- Si3Ge (P-4m2) with P on 1.04% of the Si sites (3.8×10²⁰ cm⁻³), ordered alloy, periodic array of neutral dopants, site beside 4 Si, at the undoped r2SCAN lattice, site symmetry -42m, no spin-orbit coupling: r2SCAN meta-GGA (remark: not checked against measurements; another form is close in energy, and other methods may prefer it; the sampled k-points may miss some valleys) Fermi level above the conduction band edge (undoped host with as many electrons in jellium) 0.298 eV